First-principles data

HSE03 predicts that La_Y in TaYN2 in Pnma (substituted fraction x = 1/8) has a density of states within about 0.4 eV of the Fermi level of 0.165 states/eV per atom.
PBEsol predicts that the (110) Fe2VSc surface in P4/mmm (t_film = 4.1 Å) (remark: doubtful) has a calculated band gap of 0.00 eV.
r2SCAN gives O_i× in Ni6CoMn in C2/m (32-atom simulation cell) a density of states within about 0.4 eV of the Fermi level of 0.872 states/eV per atom, a spin polarisation near the Fermi level of -63.89 %, a net spin moment of the cell of 39.12 μB and a largest spin moment on one atom of 3.571 μB.
r2SCAN+D3(BJ)-ATM gives P_Te (next to 5 La and 1 Te) in La3NTe3 in C2/m (P doping level: 16.7%) a net spin moment of the cell of 1 μB and a largest spin moment on one atom of 0.362 μB.
r2SCAN+rVV10 gives the (110) Ga5Ni4Ru surface in P4/mmm (t_film = 4.2 Å) a work function of 4.90 eV.
r2SCAN+rVV10 predicts that a sheet of WMoS2Te2 in Pm (1 layer) (remark: doubtful) has an electron affinity of 4.76 eV.
PBEsol predicts that Be substituting for Cu in chalcopyrite CuInS2 in I-42d (1 in 8) has a calculated gap between filled and empty levels of 0.000 eV.
N12 gives Ni6ZrHf3 in Cm a volume of 14.7 Å³ per atom.
MACE-MPA-0 (machine-learned potential) predicts that the (001) Sn6Pd4La surface in I-42m (t_film = 15.0 Å) has a surface energy of 0.60 J/m².
PBEsol predicts that the (11-20) ZnYAsO surface in R-3m (t_film = 9.8 Å) has an ionization potential of 4.07 eV.
r2SCAN+D3(BJ)-ATM gives Li_Ti (12-fold site) in Ti5Se4 in I4/m (Li doping level: 4%) a density of states within about 0.4 eV of the Fermi level of 0.703 states/eV per atom.
BEEF-vdW gives AlTi4N3 MAX phase a calculated gap between filled and empty levels of 0.000 eV.
r2SCAN predicts that Pd_Cu× in Cu2Pd5Hf in C2/m (32-atom simulation cell) has a density of states within about 0.4 eV of the Fermi level of 0.284 states/eV per atom.
PET-OMAD-S (machine-learned potential) predicts that the (11-20) Al2Nb3ZrC2 surface in P3m1 (t_film = 7.8 Å) has a surface energy of 2.49 J/m².
r2SCAN+SOC gives Pb_Bi in BiSc4S2 in P2_1/m (substituted fraction x = 1/4) a density of states within about 0.4 eV of the Fermi level of 0.575 states/eV per atom.
r2SCAN+D4+SOC predicts that the (11-20) LaOH surface in R-3m (t_film = 10.0 Å) has an ionization potential of 4.13 eV.